First-principles data

Fe2TaGa (space group Fm-3m) / DFT (r2SCAN) / volume 13 Å³/atom
LiCu2S2 (space group I-42d) / DFT (r2SCAN) / smallest principal plasma frequency ħω_p 3.89 eV / ratio of the second-largest to the largest principal plasma energy 0.99 / solar absorptance of a flat surface 51 % / visible light transmittance of a film 10 nm thick 90 % / plasmonic figure of merit −ε′/ε″ at 633 nm 0.00 / reflectance at 633 nm 0.00 %
zincospiroffite (Zn2Te3O8) / DFT (r2SCAN) / G-modulus 21 GPa / Young's modulus of elasticity 54 GPa
Pt2InAs (space group P-6m2) / r²SCAN+rVV10 / bulk modulus K 154 GPa
Rb3CuO2F2 (space group Immm) / r²SCAN+rVV10 / formation energy from the elements -2.0 eV per atom
CsSnCl3 (space group R3c) / r²SCAN+rVV10 / bulk modulus K 15 GPa
Na4MgGa10Ge(N3)4N12 (space group Cmc2_1) / DFT (r2SCAN) / formation energy from the elements -0.4 eV per atom
LiHfPtTl (space group F-43m) / hybrid DFT (HSE06) / theoretical energy gap 1.3 eV
TaB (114) (space group I4_1/amd) / DFT (r2SCAN) / WF 3.9 eV [measured: TaB (Cmcm): work function 2.89 eV]
Zn4GaAl7 (space group P3m1) / DFT (r2SCAN) / logarithmic average phonon frequency ω_log in r2SCAN 16.9 meV / λL (clean limit, r2SCAN) 24 nm / ξ_clean (r²SCAN) 820 nm / spread of SC gap Δ(k) over the FS, r2SCAN 27 % / electron–phonon coupling constant times mean square phonon energy in r2SCAN 281 meV²
Mg2GeSiN4 (space group Pmn2_1) / DFT (r2SCAN) / total magnetic moment per atom 0.0 μB per atom
Ge3N4 (space group P-43m), (211) surface / DFT (r2SCAN) / surface energy per unit area 1.6 J/m²